Simulation summary

r2SCAN+rVV10 gives EuInCl3 (Cmcm) a VB effective density of states at 300 K of 2.6e+21 cm^-3, a splitting between the top valence band and the next same-spin band of 0.00 eV and a magnitude of the VBM offset between spin channels of 2.85 eV.
r2SCAN+rVV10 gives TlSrSBr (R3m) a mh* (ab plane) of 1.3 mₑ and a hole effective mass along the c axis of 0.45 mₑ.
r2SCAN meta-GGA gives yttrium scandium gallium oxide (Y2ScGaO) (P4/mmm) a free-carrier plasma frequency of 3.73 eV, an rms Fermi velocity ⟨v_F²⟩^(1/2) of 3.80 ×10⁵ m/s, a resistivity–mean free path product (ρλ) of 14.1 ×10⁻¹⁶ Ω m², a minimum plasma frequency of 3.67 eV, a max. plasma freq. of 3.75 eV and a best-axis ρλ of 13.8 ×10⁻¹⁶ Ω m².
r2SCAN meta-GGA predicts that Sc8Si3Te4Se (R-3m) has a free-carrier plasma frequency of 3.11 eV, an rms Fermi velocity ⟨v_F²⟩^(1/2) of 5.08 ×10⁵ m/s, a resistivity–mean free path product (ρλ) of 26.8 ×10⁻¹⁶ Ω m², a minimum plasma frequency of 2.61 eV, a max. plasma freq. of 3.33 eV and a best-axis ρλ of 24.0 ×10⁻¹⁶ Ω m².
r2SCAN meta-GGA predicts that Zn(OH)2 (P2_12_12_1) has a c-axis electron effective mass of 0.42 mₑ, an electron effective mass along b of 0.43 mₑ and a me*[100] of 0.45 mₑ.
r2SCAN+U predicts that sodium thallium plutonium bromide (Na2TlPuBr6) (R3) has a magnitude of the Pu spin magnetic moment with spin-orbit coupling of 4.65 μB and a total spin moment M_spin with spin–orbit coupling (SOC) of 4.86 μB per formula unit.
r2SCAN meta-GGA gives lanthanum yttrium scandium selenide (LaYSc2Se4) (P2/m) a CIE 1976 lightness of 68, a CIELAB a* of 7, a b* of 46 and a C* of 47.
r2SCAN meta-GGA predicts that Hf3Co2Au intermetallic (P4/mmm) has a largest sphere-integrated spin magnetic moment of 1.52 μB.
r2SCAN meta-GGA predicts that Mn2ZnN (Cmcm) has an unsigned quadrupole coupling constant (QCC) of Zn of 14.6 MHz, a highest ν_NQR(Zn) of 4.39 MHz, a Vzz at the N nucleus of 1.24 ×10²¹ V/m², an EFG asymmetry parameter η at the N site of 0.10, an unsigned quadrupole coupling constant (QCC) of N of 0.613 MHz and a highest ν_NQR(N) of 0.475 MHz.
r2SCAN meta-GGA gives La5Cu2Sb (I4/mcm) a theoretical bandgap of 0.00 eV.
r2SCAN+rVV10 predicts that C14H22CoN4O10 (P-1) has a magnetic moment of 0.06 μB per atom.
r2SCAN+rVV10 gives lanthanum iridium platinum bromide (La6IrPt2Br3) (C2/m) a mean Bader basin volume V_Bader of La of 24.5 Å³, a mean Bader basin volume V_Bader of Ir of 34.0 Å³, a mean Bader basin volume V_Bader of Pt of 35.1 Å³ and a mean Bader basin volume V_Bader of Br of 36.7 Å³.